Calculated properties

When ScInGaN₃ in P-3m1 is calculated with PBEsol (remark: doubtful: it includes the strain energy of another functional's geometry), the ΔH_f is -0.7 eV atom⁻¹. When ordered In₀.₄Ga₀.₄Al₀.₂N in Imm2 (+2% (001) biaxial strain, out-of-plane dimension fixed) is calculated with PBEsol, the electron band mass is 0.10 m_0. We ran PBEsol on MgHfO3 in R32 (remark: without LO-TO splitting) and found that its highest-frequency Γ mode without LO–TO splitting is 700 cm-1. We ran rVV10 on ordered GeTe₀.₅Se₀.₅ in Pmc2₁ and found that its unit-cell parameter a is 4.115 Å, its lattice parameter b is 4.579 Å, its c lattice constant is 11.71 Å, its theoretical density is 5.296 g/cm3 and its avg. NN distance r_NN is 2.668 Å. When ordered Ta₀.₅Nb₀.₅Si₀.₇₅Ge₀.₂₅ in Pm ((001) plane strained biaxially by -1.5%) is calculated with PBEsol, the maximum first-shell bond length around tantalum is 3.180 Å and the strain perpendicular to the (001) plane is 1.635 %. We ran PBE on fluorite-type CoSi₂ (+3% shear, axes [001] and [110]) and found that its DOS within ~0.2 eV of E_F is 0.356 states/eV per atom, its mean Fermi speed is 7.200 10⁵ m/s, its elastic strain energy is 3.434 meV per atom and its shearing stress is 2.742 GPa. We ran PET-MAD-S 1.6 (machine-learned potential) on ordered Sn₀.₅Si₀.₅C in P3m1 (P3m1 atomic arrangement with 12% mixed pairs) and found that its energy relative to the P3m1 ordering with 25% unlike pairs is 3.717 meV per atom. When ZrNb₂N₃ in C2/m is calculated with SevenNet-l3i5 (machine-learned potential), the mean atomic volume is 11 A^3/atom. When ordered Hg₀.₅Zn₀.₅Te in P3m1 is calculated with PBE, the mean atomic volume is 33 A^3/atom. We ran MACE-MPA-0 (machine-learned potential) on Al2AsSb in Cm (Cm order with 61% unlike pairs) and found that its ΔH_f is -0.3 eV atom⁻¹. We ran LDA on BaPbTi₂O₆ in Fm-3m (remark: without LO-TO splitting) and found that its highest-frequency Γ mode without LO–TO splitting is 789 cm-1. We ran PBE on Sr2Zr2Ni3O8 in I4/mmm (remark: doubtful: it includes the strain energy of another functional's geometry) and found that its ΔH_f is -1.9 eV atom⁻¹.